Computed values

crystal, system, theory, remark, result
"β-Si3N4(0001) with 6.0 OH and 6.0 NH per nm², carrying the product of O-H* + Mo(MeCp)(CO)2(NO) → O-Mo(CO)2(NO)* + MeCpH", "reaction Mo(CO)2(NO)* + H2 → Mo(CO)(NO)(H2)* + CO, in-plane cell area 1.50 nm²", rev-vdW-DF2//r2SCAN+rVV10, not checked against measurements; a higher saddle may lie on the way; the precursor's own reaction is doubtful; the saddle may be that of another motion; the slab has a lower form, ΔE‡ (from the adsorbed state) 1.34 eV; energy of the transition state with respect to the separated reactants 1.16 eV
Si(100)(2×1) saturated with one OH/H pair per dimer (all OH on one side of the row), "reaction O-H* + Ru(tmm)(CO)3 → O-Ru(CO)3(tmm·H)* (Ru(tmm)(CO)3 = tricarbonyl(trimethylenemethane)ruthenium), in-plane cell area 1.18 nm²", ωB97M-V//r2SCAN+rVV10, r2SCAN+rVV10 missed its lab check on barriers, ΔE‡ (from the adsorbed state) 1.28 eV; energy of the transition state with respect to the separated reactants 0.68 eV
"amorphous MoO3 with an OH density of 4.1 nm⁻², as a model of native Mo oxide", "reaction RuCp2 → C10H9Ru* + H* (by C-H scission, and then H2O leaves to the gas, taking the surface's OH with it; RuCp2 = bis(cyclopentadienyl)ruthenium), in-plane cell area 1.46 nm²", optB88-vdW//r2SCAN+rVV10, "r2SCAN+rVV10 missed its lab check on barriers; a lower path may exist; a spin crossing wasn't calculated; a structure isn't fully relaxed; an electron probably moves on adsorption; from a constrained structure, not a true saddle; its electronic state is in doubt; one patch of a glass that a learned potential made; the adsorbed molecule is an ion; the path was followed in a higher electronic state", ΔE‡ (from the adsorbed state) 1.43 eV
amorphous HfO2 with 6.7 OH per nm², "reaction O-H* + LaCp3 → O-La(C5H5)2* + CpH (LaCp3 = tris(cyclopentadienyl)lanthanum), 1.19 nm² cell", optB88-vdW//r2SCAN+rVV10, r2SCAN+rVV10 missed its lab check on barriers; one patch of a glass that a learned potential made, ΔE‡ (from the adsorbed state) 0.36 eV; energy of the transition state with respect to the separated reactants -1.31 eV
bare Ru(0001) surface, "reaction C4H7O2* + H2O → nPrCOOH + OH* at a full inhibitor layer of butanoic acid (bound by nPrCOOH → C4H7O2* + ½ H2; 6.3 per nm²), in-plane cell area 1.57 nm²", RPBE//r2SCAN+rVV10, r2SCAN+rVV10 missed its lab check on layers' densities and losses; includes a rearrangement of the surface; the saddle may be that of another motion, ΔE‡ (from the adsorbed state) 1.32 eV
bare Mo(110) surface, "reaction C3H4F3S* → C3H4F3* + S* at a full inhibitor layer of CF3C2H4SH (bound by CF3C2H4SH → C3H4SF3* + ½ H2; 5.9 per nm²), in-plane cell area 1.54 nm²", r2SCAN+rVV10, this method missed its lab check on layers' densities and losses; the top and products are at different molecules of the layer, barrier height 0.74 eV
"TiN (100), bare", "reaction C4H12NSi* → CH3* + C3H9NSi* at a full inhibitor layer of bis(dimethylamino)dimethylsilane (bound by SiMe2(NMe2)2 → SiC4H12N* + C2H6N*; 1.1 per nm²), in-plane cell area 1.78 nm²", optB88-vdW//r2SCAN+rVV10, r2SCAN+rVV10 missed its lab check on layers' densities and losses, barrier height 1.75 eV
α-cristobalite SiO2(101) slab with 4.9 Si-H terminations per nm² of surface, "reaction Mo(CO)6 → Mo(CO)5* + CO, in-plane cell area 1.63 nm²", optB88-vdW//r2SCAN+rVV10, r2SCAN+rVV10 missed its lab check on barriers; a lower path may exist; the saddle may be that of another motion, ΔE‡ (from the adsorbed state) 1.54 eV; energy of the transition state with respect to the separated reactants 1.02 eV
bare Co(0001) surface, "reaction HfCp2Me2 → Hf(C5H5)2Me* + Me* (HfCp2Me2 = bis(cyclopentadienyl)dimethylhafnium), in-plane cell area 0.84 nm²", optB88-vdW//r2SCAN+rVV10, "r2SCAN+rVV10 missed its lab check on barriers; an approximate top, which may be no true saddle; crowded by its periodic images", ΔE‡ (from the adsorbed state) 0.30 eV; energy of the transition state with respect to the separated reactants -0.74 eV
"hydroxylated wurtzite ZnO(0001), with 5.6 bridging OH per nm²", "reaction [C6H6N]* + MoCl5 → Cl* + [C6H6N]MoCl4 at a full inhibitor layer of aniline (bound by aniline + OH* → C6H6N* + H2O; 4.9 per nm²), less one molecule per cell,, 1.44 nm² cell", r2SCAN+rVV10, "not checked against measurements; from a constrained structure, not a true saddle; the adsorbed precursor is ionized, so this holds only at about one per cell; the polar slab has an unscreened field; the reference layer relaxed to a lower form", ΔE‡ (from the adsorbed state) 1.17 eV
"Ge(100)-(2×1) with two H per dimer, one on each dimer atom", "reaction PH2(tBu) → PH2* + tBu* (PH2(tBu) = (tert-butyl)phosphine), in-plane cell area 1.28 nm²", optB88-vdW//r2SCAN+rVV10, r2SCAN+rVV10 missed its lab check on barriers; a higher saddle may lie on the way; a lower path may exist, ΔE‡ (from the adsorbed state) 3.14 eV; energy of the transition state with respect to the separated reactants 2.71 eV
amorphous Al2O3 with 7.2 OH per nm² after the reaction O-H* + Ru(EtCp)(NC4H4) → O-Ru(EtCp)* + pyrrole, "reaction Ru(EtCp)* + H2 → RuH* + EtCpH, in-plane cell area 1.11 nm²", r2SCAN+rVV10, "not checked against measurements; from a constrained structure, not a true saddle; one patch of a glass that a learned potential made; the precursor's own reaction is doubtful; the reference surface relaxed to a lower form; the slab has a lower form", ΔE‡ (from the adsorbed state) 0.89 eV; energy of the transition state with respect to the separated reactants 0.59 eV